Relaxed structures from a DFT study of the Ge vacancy at the 90° Shockley partial in Ge (Fd-3m)

They can include metastable forms and reference structures, such as a clean host or a free molecule. Learned potentials proposed many of the starting structures, and made any amorphous part.

The defect in the dipole's cell (Ge575, charge -1, net moment 1 μB), relaxed in r2SCAN:
575
Lattice="19.6666 -19.7399 -0.006 21.9507 19.7399 -0.0039 0 0 16.0607" pbc="T T T"
Ge 17.161 -13.579 0.039
Ge 24.101 -13.555 0.036
Ge 19.478 -12.75 0.03
Ge 26.368 -12.682 0.026
Ge 12.451 -10.294 0.029
Ge 10.133 -6.042 0.045
Ge 32.061 6.043 0.049
Ge 34.394 6.937 0.042
Ge 27.413 9.458 -0.003
Ge 29.753 10.29 0.029
Ge 22.709 12.745 0.029
Ge 18.092 13.576 0.023
Ge 25.021 13.568 0.041
Ge 21.926 -16.855 0.092
Ge 17.247 -16.044 0.075
Ge 7.8 -6.945 0.051
Ge 10.123 -3.518 0.067
Ge 33.189 -2.965 0.089
Ge 5.272 -2.866 0.107
Ge 39.509 -0.423 0.126
Ge 37.078 0.382 0.139
Ge 36.877 2.856 0.079
Ge 9.037 3.035 0.113
Ge 32.054 3.516 0.072
Ge 4.53 3.731 0.095
Ge 17.981 16.027 0.073
Ge 24.916 16.029 0.083
Ge 20.252 16.868 0.075
Ge 2.571 0.423 0.189
Ge 4.93 -0.407 0.261
Ge 9.487 0.655 0.544
Ge 32.649 -0.619 0.656
Ge 11.865 0.671 1.488
Ge 30.308 -0.658 1.596
Ge 16.456 -0.415 1.764
Ge 23.403 -0.405 1.845
Ge 18.82 0.411 1.829
Ge 25.756 0.429 1.805
Ge 29.776 -10.216 1.936
Ge 32.092 -7.08 1.933
Ge 25.228 -6.992 1.943
Ge 20.671 -6.163 1.942
Ge 27.527 -6.189 1.922
Ge 27.586 -3.755 1.892
Ge 20.788 -3.701 1.902
Ge 13.734 -3.63 1.897
Ge 29.888 -3.045 1.879
Ge 16.139 -2.865 1.892
Ge 23.124 -2.859 1.894
Ge 19.101 2.864 1.888
Ge 26.066 2.879 1.912
Ge 12.305 3.054 1.86
Ge 21.434 3.703 1.903
Ge 28.46 3.656 1.93
Ge 14.618 3.761 1.874
Ge 14.674 6.203 1.914
Ge 21.543 6.165 1.94
Ge 16.973 7.011 1.93
Ge 10.118 7.109 1.935
Ge 12.433 10.246 1.94
Ge 20.648 -13.57 2.044
Ge 15.986 -12.752 2.044
Ge 22.943 -12.737 2.036
Ge 15.969 -10.278 2.007
Ge 22.912 -10.28 1.992
Ge 18.299 -9.458 1.993
Ge 11.287 -9.428 2.04
Ge 25.203 -9.436 1.981
Ge 18.339 -6.992 1.951
Ge 11.305 -6.916 2.041
Ge 34.361 -6.231 2.021
Ge 13.666 -6.118 1.956
Ge 28.535 6.135 1.973
Ge 7.847 6.262 2.045
Ge 30.897 6.921 2.047
Ge 23.872 6.995 1.954
Ge 30.916 9.431 2.041
Ge 16.989 9.463 1.96
Ge 23.907 9.461 1.991
Ge 19.287 10.286 1.985
Ge 26.236 10.283 2.007
Ge 19.245 12.742 2.023
Ge 26.213 12.755 2.042
Ge 21.537 13.574 2.036
Ge 18.449 -16.857 2.09
Ge 20.747 -16.028 2.088
Ge 13.659 -13.591 2.062
Ge 6.588 -6.142 2.062
Ge 34.301 -3.799 2.079
Ge 6.508 -3.667 2.099
Ge 36.524 -2.884 2.101
Ge 8.828 -2.766 2.114
Ge 40.663 0.414 2.138
Ge 33.363 2.784 2.125
Ge 5.681 2.899 2.113
Ge 35.684 3.674 2.092
Ge 7.904 3.83 2.108
Ge 21.425 16.033 2.078
Ge 23.719 16.859 2.092
Ge 1.422 -0.421 2.167
Ge 36.133 -0.435 2.267
Ge 6.047 0.447 2.289
Ge 8.428 -0.322 2.479
Ge 33.77 0.355 2.544
Ge 12.934 -0.309 3.573
Ge 29.267 0.322 3.65
Ge 15.336 0.427 3.749
Ge 19.935 -0.42 3.85
Ge 26.878 -0.413 3.787
Ge 28.628 -9.439 3.947
Ge 28.635 -7.021 3.933
Ge 30.95 -6.314 3.931
Ge 24.119 -6.146 3.947
Ge 30.95 -3.913 3.904
Ge 17.29 -3.7 3.907
Ge 24.226 -3.687 3.911
Ge 19.652 -2.875 3.907
Ge 26.543 -2.862 3.891
Ge 12.564 -2.76 3.896
Ge 22.287 0.427 3.86
Ge 29.64 2.777 3.92
Ge 15.669 2.876 3.875
Ge 22.562 2.882 3.912
Ge 17.988 3.698 3.897
Ge 24.918 3.711 3.922
Ge 11.254 3.936 3.894
Ge 18.088 6.159 3.933
Ge 11.259 6.339 3.931
Ge 13.574 7.041 3.929
Ge 13.578 9.46 3.949
Ge 19.489 -12.741 4.048
Ge 26.365 -12.687 4.041
Ge 12.453 -10.287 4.048
Ge 19.461 -10.278 4.007
Ge 26.338 -10.253 3.993
Ge 14.794 -9.453 4.011
Ge 21.772 -9.448 3.996
Ge 14.828 -6.968 3.969
Ge 21.809 -6.987 3.957
Ge 17.183 -6.167 3.954
Ge 25.024 6.177 3.961
Ge 20.402 6.989 3.951
Ge 27.374 6.985 3.98
Ge 20.433 9.449 3.985
Ge 27.409 9.466 4.014
Ge 15.87 10.268 3.983
Ge 22.743 10.282 4.001
Ge 29.75 10.296 4.046
Ge 15.838 12.701 4.025
Ge 22.71 12.745 4.037
Ge 18.107 13.565 4.041
Ge 21.92 -16.857 4.103
Ge 17.275 -16.025 4.099
Ge 17.176 -13.564 4.059
Ge 24.097 -13.559 4.05
Ge 7.798 -6.94 4.066
Ge 10.133 -6.041 4.062
Ge 10.122 -3.516 4.083
Ge 33.171 -3.007 4.105
Ge 5.274 -2.866 4.116
Ge 36.917 2.876 4.115
Ge 9.035 3.032 4.128
Ge 32.082 3.526 4.103
Ge 4.526 3.727 4.109
Ge 32.068 6.049 4.069
Ge 34.403 6.947 4.065
Ge 25.021 13.569 4.051
Ge 18.009 16.018 4.097
Ge 24.918 16.031 4.091
Ge 20.275 16.863 4.104
Ge 39.616 -0.417 4.189
Ge 2.558 0.42 4.184
Ge 37.264 0.417 4.241
Ge 4.921 -0.407 4.261
Ge 32.729 -0.638 4.618
Ge 9.482 0.653 4.56
Ge 11.861 0.669 5.505
Ge 30.358 -0.648 5.567
Ge 16.459 -0.413 5.786
Ge 25.773 0.426 5.819
Ge 32.09 -7.083 5.948
Ge 27.535 -6.179 5.937
Ge 20.784 -3.7 5.922
Ge 27.6 -3.74 5.904
Ge 13.736 -3.629 5.913
Ge 29.913 -3.034 5.895
Ge 16.142 -2.863 5.91
Ge 23.117 -2.856 5.915
Ge 23.414 -0.404 5.862
Ge 18.825 0.414 5.856
Ge 19.099 2.87 5.907
Ge 26.074 2.877 5.92
Ge 12.303 3.052 5.878
Ge 28.472 3.649 5.929
Ge 21.433 3.705 5.925
Ge 14.617 3.758 5.893
Ge 14.674 6.199 5.935
Ge 16.978 6.994 5.95
Ge 15.97 -10.278 6.024
Ge 22.917 -10.275 6.009
Ge 29.775 -10.221 5.952
Ge 18.3 -9.458 6.01
Ge 25.208 -9.43 5.997
Ge 18.339 -6.991 5.969
Ge 25.235 -6.985 5.959
Ge 20.67 -6.163 5.961
Ge 34.366 -6.25 6.033
Ge 13.667 -6.116 5.973
Ge 28.539 6.132 5.979
Ge 21.54 6.168 5.959
Ge 23.869 6.997 5.973
Ge 10.115 7.105 5.951
Ge 17.002 9.437 5.983
Ge 23.903 9.464 6.009
Ge 12.431 10.243 5.955
Ge 19.295 10.274 5.997
Ge 26.232 10.286 6.025
Ge 19.263 12.726 6.034
Ge 18.469 -16.851 6.116
Ge 20.76 -16.02 6.108
Ge 13.664 -13.597 6.082
Ge 20.657 -13.564 6.063
Ge 15.989 -12.753 6.063
Ge 22.95 -12.731 6.053
Ge 11.288 -9.425 6.058
Ge 11.306 -6.913 6.058
Ge 6.584 -6.139 6.077
Ge 34.304 -3.821 6.088
Ge 6.503 -3.664 6.115
Ge 36.529 -2.898 6.106
Ge 8.824 -2.765 6.129
Ge 5.676 2.897 6.128
Ge 35.691 3.666 6.119
Ge 7.9 3.826 6.123
Ge 7.844 6.259 6.061
Ge 30.899 6.925 6.062
Ge 30.916 9.435 6.054
Ge 26.208 12.759 6.059
Ge 21.551 13.566 6.052
Ge 21.451 16.023 6.096
Ge 23.737 16.857 6.109
Ge 1.473 -0.42 6.197
Ge 40.749 0.427 6.182
Ge 33.372 2.766 6.154
Ge 36.174 -0.443 6.276
Ge 6.03 0.443 6.301
Ge 8.417 -0.322 6.493
Ge 33.805 0.326 6.55
Ge 12.93 -0.31 7.588
Ge 29.321 0.342 7.649
Ge 26.923 -0.408 7.794
Ge 15.331 0.426 7.764
Ge 28.64 -7.016 7.947
Ge 30.953 -6.307 7.946
Ge 30.972 -3.905 7.922
Ge 17.293 -3.698 7.926
Ge 24.236 -3.681 7.924
Ge 19.657 -2.872 7.928
Ge 26.555 -2.852 7.904
Ge 12.562 -2.761 7.911
Ge 19.957 -0.418 7.873
Ge 22.322 0.423 7.89
Ge 29.656 2.794 7.92
Ge 15.668 2.873 7.892
Ge 22.572 2.881 7.929
Ge 17.987 3.698 7.919
Ge 24.931 3.703 7.938
Ge 11.252 3.938 7.91
Ge 11.258 6.341 7.947
Ge 13.572 7.047 7.947
Ge 19.463 -10.278 8.024
Ge 26.34 -10.25 8.009
Ge 14.793 -9.455 8.028
Ge 21.775 -9.446 8.013
Ge 28.63 -9.435 7.962
Ge 14.829 -6.968 7.986
Ge 21.814 -6.984 7.973
Ge 17.184 -6.167 7.972
Ge 24.126 -6.141 7.963
Ge 18.088 6.158 7.958
Ge 25.028 6.172 7.976
Ge 20.401 6.992 7.97
Ge 27.38 6.975 7.993
Ge 13.576 9.469 7.968
Ge 20.433 9.451 8.007
Ge 27.41 9.46 8.028
Ge 15.874 10.257 7.995
Ge 22.743 10.283 8.021
Ge 15.851 12.686 8.032
Ge 18.12 13.546 8.042
Ge 21.925 -16.856 8.126
Ge 17.273 -16.031 8.119
Ge 17.178 -13.569 8.076
Ge 24.099 -13.557 8.068
Ge 19.49 -12.741 8.066
Ge 26.367 -12.685 8.058
Ge 12.455 -10.291 8.064
Ge 7.796 -6.938 8.08
Ge 10.131 -6.039 8.076
Ge 10.12 -3.515 8.098
Ge 33.205 -3.034 8.115
Ge 5.273 -2.866 8.14
Ge 36.919 2.857 8.141
Ge 9.032 3.034 8.143
Ge 32.092 3.51 8.139
Ge 4.529 3.729 8.128
Ge 32.071 6.039 8.077
Ge 34.401 6.94 8.081
Ge 29.749 10.299 8.058
Ge 22.71 12.745 8.06
Ge 25.021 13.57 8.073
Ge 18.034 15.989 8.087
Ge 24.917 16.031 8.117
Ge 20.29 16.857 8.107
Ge 39.642 -0.422 8.189
Ge 2.569 0.421 8.224
Ge 37.301 0.4 8.245
Ge 4.928 -0.406 8.294
Ge 9.478 0.654 8.575
Ge 32.843 -0.661 8.664
Ge 11.858 0.669 9.518
Ge 30.449 -0.621 9.557
Ge 16.455 -0.414 9.797
Ge 27.545 -6.164 9.949
Ge 20.798 -3.698 9.94
Ge 27.618 -3.726 9.913
Ge 13.733 -3.63 9.928
Ge 29.923 -2.99 9.895
Ge 16.139 -2.864 9.924
Ge 23.139 -2.854 9.937
Ge 23.474 -0.405 9.893
Ge 18.818 0.413 9.864
Ge 25.867 0.415 9.865
Ge 19.101 2.867 9.922
Ge 26.093 2.874 9.939
Ge 12.301 3.052 9.892
Ge 28.487 3.637 9.946
Ge 21.436 3.707 9.938
Ge 14.615 3.758 9.907
Ge 14.674 6.2 9.949
Ge 15.963 -10.292 10.038
Ge 22.92 -10.273 10.025
Ge 29.778 -10.21 9.968
Ge 18.295 -9.464 10.026
Ge 25.213 -9.424 10.013
Ge 32.095 -7.058 9.969
Ge 18.34 -6.994 9.984
Ge 25.245 -6.978 9.974
Ge 34.384 -6.269 10.037
Ge 20.674 -6.162 9.977
Ge 13.665 -6.117 9.988
Ge 28.545 6.124 9.995
Ge 21.542 6.169 9.974
Ge 16.975 7.003 9.971
Ge 23.872 6.996 9.987
Ge 10.117 7.113 9.968
Ge 16.996 9.45 10.01
Ge 23.906 9.462 10.025
Ge 12.43 10.262 9.976
Ge 19.291 10.281 10.019
Ge 26.235 10.282 10.04
Ge 18.463 -16.861 10.136
Ge 20.755 -16.025 10.127
Ge 13.644 -13.642 10.092
Ge 20.654 -13.567 10.08
Ge 15.971 -12.775 10.075
Ge 22.949 -12.73 10.07
Ge 11.287 -9.425 10.069
Ge 11.305 -6.913 10.072
Ge 6.585 -6.142 10.095
Ge 34.324 -3.852 10.11
Ge 6.505 -3.667 10.134
Ge 36.564 -2.943 10.085
Ge 8.825 -2.766 10.146
Ge 5.682 2.901 10.146
Ge 35.634 3.6 10.13
Ge 7.904 3.832 10.141
Ge 7.848 6.265 10.078
Ge 30.899 6.932 10.061
Ge 30.915 9.438 10.064
Ge 19.252 12.734 10.06
Ge 26.211 12.756 10.076
Ge 21.544 13.569 10.073
Ge 21.435 16.025 10.119
Ge 23.725 16.858 10.133
Ge 36.206 -0.508 10.231
Ge 1.451 -0.42 10.229
Ge 40.709 0.413 10.219
Ge 33.342 2.569 10.162
Ge 6.041 0.447 10.325
Ge 8.424 -0.322 10.513
Ge 33.836 -0.016 10.798
Ge 12.929 -0.309 11.602
Ge 29.541 0.315 11.736
Ge 27.057 -0.421 11.848
Ge 15.33 0.426 11.778
Ge 17.291 -3.7 11.937
Ge 24.262 -3.677 11.946
Ge 31.093 -3.73 11.909
Ge 19.654 -2.874 11.938
Ge 26.596 -2.852 11.931
Ge 12.562 -2.761 11.927
Ge 19.946 -0.42 11.876
Ge 22.306 0.424 11.882
Ge 29.676 2.793 11.946
Ge 15.668 2.874 11.906
Ge 22.574 2.881 11.941
Ge 17.987 3.699 11.932
Ge 24.935 3.704 11.949
Ge 11.253 3.938 11.925
Ge 19.46 -10.283 12.038
Ge 26.362 -10.223 12.024
Ge 14.792 -9.456 12.039
Ge 21.774 -9.446 12.027
Ge 28.655 -9.388 11.976
Ge 14.829 -6.969 11.999
Ge 21.82 -6.983 11.988
Ge 28.687 -6.952 11.958
Ge 17.182 -6.168 11.985
Ge 31 -6.177 11.954
Ge 24.135 -6.137 11.98
Ge 33.28 -2.62 11.952
Ge 18.088 6.159 11.973
Ge 25.03 6.172 11.99
Ge 11.258 6.341 11.961
Ge 13.573 7.045 11.96
Ge 20.401 6.993 11.986
Ge 27.383 6.972 12.006
Ge 13.576 9.466 11.979
Ge 20.432 9.453 12.024
Ge 27.413 9.457 12.043
Ge 15.865 10.276 12.025
Ge 22.743 10.282 12.036
Ge 21.93 -16.852 12.142
Ge 17.252 -16.047 12.131
Ge 17.165 -13.583 12.088
Ge 24.109 -13.545 12.083
Ge 19.48 -12.748 12.08
Ge 26.378 -12.665 12.073
Ge 12.455 -10.289 12.074
Ge 7.798 -6.943 12.097
Ge 10.132 -6.041 12.092
Ge 10.121 -3.517 12.114
Ge 36.895 2.825 12.134
Ge 32.083 3.553 12.063
Ge 4.535 3.737 12.143
Ge 32.071 6.063 12.072
Ge 34.399 6.944 12.082
Ge 29.752 10.292 12.075
Ge 15.829 12.712 12.07
Ge 22.709 12.744 12.076
Ge 18.105 13.557 12.077
Ge 25.021 13.568 12.088
Ge 18 16.001 12.12
Ge 24.916 16.029 12.132
Ge 20.266 16.856 12.137
Ge 5.272 -2.867 12.155
Ge 39.586 -0.431 12.242
Ge 2.57 0.424 12.24
Ge 9.035 3.033 12.159
Ge 4.928 -0.407 12.309
Ge 37.202 0.358 12.268
Ge 9.483 0.654 12.591
Ge 11.861 0.67 13.534
Ge 30.62 -0.514 13.808
Ge 16.456 -0.414 13.809
Ge 25.814 0.414 13.826
Ge 20.789 -3.703 13.948
Ge 27.695 -3.686 13.94
Ge 13.734 -3.63 13.942
Ge 16.139 -2.864 13.937
Ge 23.127 -2.859 13.94
Ge 30.03 -2.927 13.939
Ge 23.438 -0.407 13.877
Ge 18.82 0.413 13.874
Ge 19.101 2.866 13.935
Ge 26.088 2.868 13.949
Ge 12.303 3.052 13.907
Ge 21.436 3.706 13.949
Ge 14.617 3.759 13.922
Ge 22.927 -10.265 14.038
Ge 29.779 -10.206 13.978
Ge 18.288 -9.472 14.039
Ge 25.222 -9.411 14.027
Ge 32.084 -7.051 13.96
Ge 18.334 -7.001 13.997
Ge 25.266 -6.96 13.989
Ge 20.668 -6.168 13.988
Ge 13.665 -6.118 14.001
Ge 27.574 -6.135 13.968
Ge 34.325 -6.144 14.032
Ge 34.235 -3.673 14.016
Ge 28.487 3.636 13.961
Ge 28.545 6.121 14.01
Ge 14.674 6.2 13.963
Ge 21.543 6.168 13.988
Ge 16.975 7.002 13.986
Ge 23.873 6.996 14.001
Ge 10.119 7.117 13.979
Ge 16.995 9.449 14.024
Ge 23.906 9.462 14.039
Ge 12.431 10.267 13.977
Ge 19.289 10.283 14.037
Ge 18.461 -16.857 14.142
Ge 20.755 -16.021 14.138
Ge 13.622 -13.647 14.099
Ge 20.656 -13.563 14.092
Ge 15.957 -12.786 14.087
Ge 22.952 -12.724 14.083
Ge 15.954 -10.301 14.052
Ge 11.287 -9.428 14.083
Ge 11.306 -6.916 14.086
Ge 6.586 -6.143 14.11
Ge 6.506 -3.668 14.148
Ge 36.506 -2.883 14.12
Ge 33.241 2.714 14.115
Ge 35.616 3.591 14.121
Ge 7.849 6.266 14.091
Ge 30.904 6.916 14.082
Ge 30.917 9.427 14.083
Ge 26.236 10.281 14.054
Ge 19.249 12.736 14.079
Ge 26.211 12.754 14.09
Ge 21.542 13.567 14.089
Ge 21.432 16.023 14.133
Ge 23.722 16.856 14.146
Ge 8.826 -2.766 14.161
Ge 35.863 -0.486 14.203
Ge 1.452 -0.421 14.242
Ge 40.712 0.42 14.225
Ge 5.683 2.901 14.161
Ge 7.905 3.833 14.154
Ge 6.043 0.447 14.339
Ge 33.137 0.206 14.408
Ge 8.425 -0.322 14.528
Ge 12.932 -0.31 15.617
Ge 29.248 0.334 15.726
Ge 26.87 -0.417 15.844
Ge 15.332 0.426 15.792
Ge 24.241 -3.688 15.949
Ge 26.563 -2.864 15.929
Ge 12.563 -2.761 15.941
Ge 19.944 -0.421 15.887
Ge 22.304 0.424 15.891
Ge 15.669 2.873 15.92
Ge 17.988 3.696 15.945
Ge 11.255 3.942 15.939
Ge 26.343 -10.247 16.038
Ge 21.771 -9.451 16.039
Ge 28.633 -9.43 15.991
Ge 14.827 -6.97 16.013
Ge 21.812 -6.989 15.999
Ge 28.645 -7.01 15.979
Ge 30.959 -6.306 15.976
Ge 17.181 -6.169 15.999
Ge 24.125 -6.145 15.989
Ge 30.983 -3.904 15.965
Ge 17.29 -3.701 15.951
Ge 19.653 -2.876 15.95
Ge 29.618 2.78 15.989
Ge 22.571 2.879 15.953
Ge 24.93 3.704 15.959
Ge 18.089 6.156 15.986
Ge 25.03 6.171 16.003
Ge 11.259 6.345 15.974
Ge 20.401 6.991 16
Ge 27.383 6.974 16.02
Ge 13.574 7.052 15.971
Ge 13.573 9.475 15.986
Ge 20.432 9.451 16.038
Ge 15.856 10.306 16.017
Ge 15.809 12.754 16.042
Ge 19.457 -10.285 16.05
Ge 14.79 -9.458 16.055
Ge 22.743 10.282 16.051
